1. MgAl2O4 spinel (space group Fd-3m), As on Al's site: r²SCAN shortest As–O separation, defect charge +2 1.84 angstrom, off-center distance of the As dopant, charge state +2 0.00 angstrom, shortest As–O separation, defect charge -3 2.11 angstrom, off-center distance of the As dopant, charge state -3 0.70 angstrom, shortest As–O separation, defect charge -4 2.13 angstrom, off-center distance of the As dopant, charge state -4 0.85 angstrom
2. Ti5Si3 (space group P63/mcm), interstitial Ti: RPBE + transition-state theory with r²SCAN vibrations (remark: the same calculation in r2SCAN missed its lab check on diffusion in compounds; its lowest form is Ti on Si's site plus Si interstitial; a lower path may exist; uses lower magnetic states in which it wasn't relaxed) log10 of the defect diffusivity in the basal plane in cm²/s at 300 °C -23.4
3. wurtzite GaN (space group P63mc), Au on Ga's site, charge +1, 3 unpaired electrons, no free-carrier scattering, 1e20 defects/cm³, averaged over directions: HSE06 (partly with r²SCAN force constants) + T-matrix and Boltzmann transport (remark: the same calculation in r2SCAN missed its lab check on dopants that give free carriers; the defect's scattering is probably a little low; leaves out scattering by the defect's spin or reorientation; from a small supercell, whose images affect the defect strongly) phonon thermal conductivity at 200 K 120 W m-1 K-1, phonon thermal conductivity at 400 K 72.4 W m-1 K-1, phonon thermal conductivity at 600 K 54.1 W m-1 K-1
4. 4H-SiC (space group P6_3mc), silicon-site nickel (Ni_Si), 4H polytype, charge -2, spin 1, on the hexagonal site of Si, about C3v symmetry, nucleus: C with 4 Si at 1.87 to 1.90 Å, 4.77 Å from the atom with the most spin, mean of 6 alike: HSE06 smallest-magnitude principal value of the ¹³C hyperfine tensor 3.25 MHz, intermediate-magnitude principal value of the ¹³C hyperfine tensor 3.28 MHz, ¹³C hyperfine tensor eigenvalue with the largest absolute value 5.44 MHz, core contribution to A_iso(¹³C) -0.57 MHz
5. B + La system (two neutral atoms in free space), unrestricted formalism, lowest electronic state obtained: scalar-relativistic r²SCAN ⟨S²⟩ at 1.6 Å 0.00, ⟨S²⟩ at 1.8 Å 0.00, ⟨S²⟩ at 2 Å 2.01
6. *H2O + *O → 2 *OH over CoSi2(110) (Co/Si-terminated): harmonic transition-state theory on optB88-vdW//rev-vdW-DF2 (remark: the same calculation in rev-vdW-DF2 missed its lab check on barriers) log10 of the forward rate coefficient in s⁻¹ per surface site at 200 °C, for unit coverages of the reactants 10.8, log10 of the forward rate coefficient in s⁻¹ per surface site at 300 °C, for unit coverages of the reactants 10.9, log10 of the forward rate coefficient in s⁻¹ per surface site at 400 °C, for unit coverages of the reactants 10.9, log10(k_rev/s⁻¹) at 300 °C, per site at unit coverages 10.1
7. Mo/Re(0001) (single adatom): RPBE (remark: the same calculation in r2SCAN+rVV10 missed its lab check on metal adatoms) Ead, free-atom reference (negative for exothermic adsorption) -4.492 eV
8. the gas-phase reaction RuOF → RuF + O: PBE0-D3(BJ) (remark: not checked against measurements; a ground state's spin is unsure; spin-orbit coupling is treated only roughly) reaction enthalpy at 298 K 492.0 kJ/mol, reaction entropy at 298 K and 1 bar 121 J/(mol K)
9. gas-phase cleavage of the parent ion SF4⁺ into the fragment ion SF3⁺ and atomic F: ωB97M-V//ωB97X-D3(BJ) (remark: not checked against measurements) dissociation energy (T = 0 K) 0.59 eV
10. (2×1)-reconstructed Si0.5Ge0.5(100) with each dimer atom capped by one H, reaction Ge-H* + BCl3 → Ge-Cl* + BHCl2, slab cell with a surface area of 1.22 nm²: r²SCAN+rVV10 (remark: one random arrangement of the alloy) dTS(Ge–Cl) of the bond formed in the reaction 2.75 angstrom, dTS(B–H) of the bond formed in the reaction 1.25 angstrom, Ge–H separation at the saddle point for the bond that breaks 1.92 angstrom, B–Cl separation at the saddle point for the bond that breaks 1.90 angstrom, TS imaginary frequency (lower bound) 148 cm^-1, zero-point energy difference between the transition state and the separated reactants 0.04 eV
11. intermediate of the gas-phase ligand exchange Mo(CH2CHCH2)Cp(CO)2 + AlH3 → MoH(CH2CHCH2)(CO)2 + AlH2Cp, in the singlet state, with the new bonds and those yet to be cleaved: ωB97M-V//ωB97X-D3(BJ) (remark: not checked against measurements) enthalpy minus the summed enthalpies of the isolated reactants, all at 298 K -25.3 kJ/mol
12. H interstitial near the amorphous Al2O3/amorphous InGaZn4O7 interface, 4.5 Å inside a-Al2O3 from interface 1, coordinated by 1 O (q = +1) or 2 Al (q = -1): TASK (remark: one site in one model; a metastable level in HSE06; the same calculation in HSE06 missed its lab check) 0/-1 CTL referenced to the VBM of amorphous InGaZn4O7 0.84 eV
13. bare Ru(0001), bis(ethylcyclopentadienyl)ruthenium adsorbed on a full inhibitor layer of benzaldehyde (bound by benzaldehyde → C7H5O* + ½ H2; 2.5 per nm²), less one molecule per cell,, 1.57 nm² cell, gas at 10 Pa: transition-state theory on r²SCAN+rVV10 (remark: not checked against measurements; with estimated vibrations) log₁₀ of the equilibrium fractional surface coverage of the undissociated molecule at 250 °C, reactions excluded -3.3
14. wurtzite AlN (space group P63mc), B on N's site, charge +4, B relaxed off the site, like an interstitial beside a vacancy: HSE06 (partly with r²SCAN force constants) + T-matrix (remark: not checked against measurements; the defect's scattering is probably a little low; a weak resonance can come from the cell's size) ν_res for phonon scattering 4.5 THz
15. gaseous SiMe2(OH)2, name: dihydroxydimethylsilane: ωB97X-D3(BJ) centre-to-ligand Si–C distance 1.857 angstrom, centre-to-ligand Si–O distance 1.656 angstrom, ∠C–Si–C 113 degrees, narrowest C–Si–O angle 105 degrees, maximum C–Si–O valence angle 112 degrees, ∠O–Si–O 111 degrees
16. gaseous Ru(O2CH)2⁺, quartet, cation of: bis(formato)ruthenium: B2GP-PLYP-D3(BJ)//ωB97X-D3(BJ) Eel(doublet) − Eel(quartet) 0.29 eV
17. CH2NH2* dissociation into CH2* and NH2* on the Al-terminated θ-CuAl2(001) surface: harmonic transition-state theory on optB88-vdW//rev-vdW-DF2 (remark: the same calculation in rev-vdW-DF2 missed its lab check on barriers) log10 kf(200 °C) in s⁻¹ 1.6, log10 kf(300 °C) in s⁻¹ 3.8, log10 kf(400 °C) in s⁻¹ 5.3, log10(k_rev/s⁻¹) at 300 °C, per site at unit coverages -8.7
18. Cl-terminated Si(100)-(2×1) (one Cl per dimer atom) vs. a-SiO2 (4.1 OH/nm²), initial uptake of HfCl4 after the inhibitor (dimethylamino)trimethylsilane (100 Pa; a layer with a one-molecule gap in each cell wherever it stays), P_prec = 10 Pa: transition-state theory on r²SCAN+rVV10 (no better than guessing on published processes) (remark: this method missed its lab check on sticking probabilities; first steps on ideal surfaces, not a film's selectivity; one patch of a glass that a learned potential made; the limits are for a further step that takes 1 s or no time; the slab has a lower form; this approach missed its lab check on selectivity; uptake on Cl-terminated Si is rough; uptake on SiO2 may be too high) decadic logarithm of the rate of uptake on Cl-terminated Si normalised to that on SiO2 (lower bound, 150 °C) -38.4, decadic logarithm of the rate of uptake on Cl-terminated Si normalised to that on SiO2 (lower bound, 250 °C) -33.3, upper bound on log10 of the ratio of the uptake rate on Cl-terminated Si to that on SiO2 at 150 °C -28.4, upper bound on log10 of the ratio of the uptake rate on Cl-terminated Si to that on SiO2 at 250 °C -23.1
19. AlCp adsorbed on Al-terminated γ-TiAl(110): rev-vdW-DF2 ZPE change on adsorption 0.03 eV, Bader charge on the adsorbate (net) -0.03 e, ΔWF on adsorption, 1.37 nm² per adsorbate -0.43 eV, top harmonic vibrational frequency of the adsorbed species 3151 cm^-1
20. gaseous BF(OH2), name: aquafluoroboron: binary-encounter-Bethe (BEB) theory on Hartree-Fock orbitals with an ωB97M-V threshold (remark: not checked against measurements) total cross section for ionization by electron impact at 12 eV 0.188 Å², total cross section for ionization by electron impact at 15 eV 0.585 Å², total cross section for ionization by electron impact at 20 eV 1.37 Å², total cross section for ionization by electron impact at 30 eV 2.93 Å², total cross section for ionization by electron impact at 50 eV 4.41 Å², total cross section for ionization by electron impact at 70 eV 4.92 Å²
21. the aqueous cleavage of the Ge-O bond of GeF3-OSiH3 (a cluster model of SiGe's oxide) by HF2⁻, 3 further explicit waters, etchant at 1 mol/L, associative path: ωB97M-V/C-PCM//B3LYP-D4 (remark: this method missed its lab check) Gibbs free energy of the reactant complex relative to the separated reactants at 25 °C 40.1 kJ/mol, G(first intermediate, adduct) − G(separated reactants) at 25 °C -54.2 kJ/mol, ΔG‡ of TS2 (Ge–F bond making with H transfer, 25 °C) measured from the separated reactants -47.7 kJ/mol, Gibbs free energy of the second intermediate (adduct) relative to the separated reactants at 25 °C -81.3 kJ/mol, Gibbs energy of the third reaction intermediate (adduct) minus the summed Gibbs energies of the individual reactants at 25 °C -92.0 kJ/mol, G_rel of the 4th TS (Ge–O bond-breaking step, 25 °C, separated reactants as reference) -46.6 kJ/mol
22. clean Mo(110) surface after uptake of 14.3 Cl atoms/nm², A = 0.84 nm² per surface cell: r²SCAN+rVV10 (remark: a rebuilt layer, which a real surface needn't reach) average Bader atomic charge before the modification, for lifted surface Mo bonded to 5 of the added Cl -0.07 e, Bader charge after modification (mean), lifted surface Mo bonded to 5 added Cl 1.75 e
23. c-Si, substitutional beryllium dopant (Be_Si), spin magnetic moments of 1 and 0 μB in charge states -1 and -2, respectively: DD-r²SCAN (remark: from an extrapolated curve; such values missed their lab check) lattice relaxation energy in charge state -1, starting from the relaxed structure of charge state -2 0.09 eV, Huang–Rhys factor on the q = -1 potential energy surface, starting from the q = -2 structure 3.2
24. low-density amorphous InGaZnO4 (5.24 g/cm³), Ga atom (bonded to 4 O; 3.29 Å from the defect) at an O vacancy (charge 0; the missing O was bonded to 2 Ga and 1 Zn; nearest metals Ga at 1.4 Å, Ga at 1.6 Å, Zn at 2.2 Å, Ga at 3.3 Å and In at 3.3 Å): r²SCAN (remark: not checked against measurements; a learned potential made the glass; with the core hole its sign may differ) initial-state Ga 1s core-level binding energy shift relative to the Ga average in the defect-free film 0.10 eV, Ga 1s binding energy shift in the initial-state approximation, relative to the same atom without the defect -0.08 eV